{"compound": "low-density amorphous InGaZnO4 (5.24 g/cm³)", "system": "In atom (bonded to 5 O at 2.03 to 2.29 Å), defect-free, quenched sample 1", "method": "LAK on r2SCAN geometries", "remark": "such values missed their lab check, which had only other elements; a learned potential made the glass", "QCC C_Q for In-115 [MHz]": -215}
{"compound": "amorphous oxide of In and Ga in the atomic ratio 3:1", "system": "In atom (bonded to 4 O; 3.72 Å from the defect) at interstitial H (charge -1; as H on metal; nearest metals In at 1.9 Å, In at 2.0 Å, In at 3.2 Å, In at 3.4 Å and In at 3.5 Å)", "method": "HSE06 on r2SCAN geometries", "remark": "such values missed their lab check, which had only other elements; a learned potential made the glass; usually not the lowest form at this charge", "QCC C_Q for In-115 [MHz]": -367}
{"compound": "amorphous In-Ga-Zn oxide (In:Ga:Zn = 4:1:1)", "system": "In atom (bonded to 6 O; 3.88 Å from the defect) at an O vacancy holding two H (charge 0; as two H on metals; the missing O was bonded to 2 In, 1 Ga and 1 Zn; nearest metals Ga at 2.0 Å, In at 2.4 Å, Zn at 2.4 Å, In at 2.5 Å and In at 3.2 Å)", "method": "HSE06 on r2SCAN geometries", "remark": "such values missed their lab check, which had only other elements; a learned potential made the glass", "QCC C_Q for In-115 [MHz]": 143}
{"compound": "amorphous oxide of In and Ga in the atomic ratio 1:1", "system": "In atom (bonded to 6 O; 2.73 Å from the defect) at interstitial H (charge -1; as a hydroxyl; nearest metals Ga at 2.6 Å, In at 2.6 Å, In at 2.6 Å, In at 2.7 Å and In at 3.2 Å)", "method": "HSE06 on r2SCAN geometries", "remark": "such values missed their lab check, which had only other elements; a learned potential made the glass; it may ionize in a larger cell; metals trap two of the electrons, and in HSE06 such forms are almost never as stable as charge +1", "QCC C_Q for In-115 [MHz]": -103}
{"compound": "amorphous oxide of In and Zn in the atomic ratio 1:3", "system": "In atom (bonded to 5 O; 3.36 Å from the defect) at an O vacancy holding two H (charge 0; as two H on metals; the missing O was bonded to 1 In and 3 Zn; nearest metals Zn at 1.9 Å, Zn at 2.1 Å, Zn at 2.2 Å, In at 2.3 Å and Zn at 3.0 Å)", "method": "HSE06 on r2SCAN geometries", "remark": "such values missed their lab check, which had only other elements; a learned potential made the glass", "QCC C_Q for In-115 [MHz]": 146}
{"compound": "amorphous In-Zn oxide (In:Zn = 1:2)", "system": "In atom (bonded to 5 O; 2.23 Å from the defect) at an O vacancy (charge +2; the missing O was bonded to 2 In and 2 Zn; nearest metals In at 2.2 Å, Zn at 2.3 Å, Zn at 2.4 Å, In at 2.6 Å and Zn at 3.4 Å)", "method": "HSE06 on r2SCAN geometries", "remark": "such values missed their lab check, which had only other elements; a learned potential made the glass; includes a lasting rearrangement of the glass", "QCC C_Q for In-115 [MHz]": -199}
{"compound": "amorphous mixed oxide of indium, gallium and zinc in the atomic proportions 2:1:1", "system": "In atom (bonded to 6 O at 2.16 to 2.26 Å), defect-free, quenched sample 2", "method": "HSE06 on r2SCAN geometries", "remark": "such values missed their lab check, which had only other elements; a learned potential made the glass", "QCC C_Q for In-115 [MHz]": 79}
{"compound": "glassy In2O3", "system": "In atom (bonded to 6 O; 3.26 Å from the defect) at interstitial H (charge -1; as H on metal; nearest metals In at 1.8 Å, In at 2.0 Å, In at 2.5 Å, In at 3.3 Å and In at 3.7 Å)", "method": "HSE06 on r2SCAN geometries", "remark": "such values missed their lab check, which had only other elements; a learned potential made the glass; usually not the lowest form at this charge", "QCC C_Q for In-115 [MHz]": -247}
{"compound": "amorphous mixed oxide of indium, gallium and zinc in the atomic proportions 1:3:2", "system": "In atom (bonded to 5 O; to 6 O without the defect; 2.46 Å from the defect) at an O vacancy (charge 0; the missing O was bonded to 3 In and 1 Ga; nearest metals Ga at 1.7 Å, In at 2.2 Å, In at 2.5 Å, In at 2.6 Å and Zn at 3.1 Å)", "method": "HSE06 on r2SCAN geometries", "remark": "such values missed their lab check, which had only other elements; a learned potential made the glass", "QCC C_Q for In-115 [MHz]": 196}
{"compound": "amorphous oxide of In and Zn in the atomic ratio 1:1", "system": "In atom (bonded to 5 O at 2.02 to 2.30 Å) (the higher in coupling of 2 such), defect-free, quenched sample 1", "method": "HSE06 on r2SCAN geometries", "remark": "such values missed their lab check, which had only other elements; a learned potential made the glass", "QCC C_Q for In-115 [MHz]": -191}
{"compound": "amorphous In-Ga-Zn oxide (In:Ga:Zn = 10:1:1)", "system": "In atom (bonded to 6 O; to 5 O without the defect; 3.73 Å from the defect) at an O vacancy (charge 0; the missing O was bonded to 3 In; nearest metals In at 1.7 Å, In at 2.1 Å, In at 2.1 Å, In at 3.1 Å and In at 3.6 Å)", "method": "r²SCAN", "remark": "such values missed their lab check, which had only other elements; a learned potential made the glass", "QCC C_Q for In-115 [MHz]": 255, "EFG tensor asymmetry": 0.78}
{"compound": "amorphous oxide of In and Zn in the atomic ratio 2:1", "system": "In atom (bonded to 5 O; to 6 O without the defect; 2.59 Å from the defect) at an O vacancy holding two H (charge +2; as one H on metal and a hydroxyl; the missing O was bonded to 4 In; nearest metals In at 2.1 Å, In at 2.2 Å, In at 2.7 Å, In at 3.1 Å and In at 3.5 Å)", "method": "HSE06 on r2SCAN geometries", "remark": "such values missed their lab check, which had only other elements; a learned potential made the glass; the sign means little, as η is near 1", "QCC C_Q for In-115 [MHz]": -168}